First-principles data

HSE06 hybrid DFT run on LiAgTe in Cmme finished: formation energy = -0.62 eV/atom
PET-OMat-S (machine-learned potential) run on AgIr7 in P4/mmm, -1.5% (110) biaxial strain finished: lowest optical phonon at the zone centre (negative if imaginary) = 50.35 cm⁻¹
DFT (PBEsol) run on Cs2ZnO2 in Ibam finished: elastic Debye temperature = 136.1 K
DFT (PBEsol) run on MgPd5 in Cmmm, at 3 GPa finished: density of states within about 0.2 eV of the Fermi level = 1.015 states/eV per atom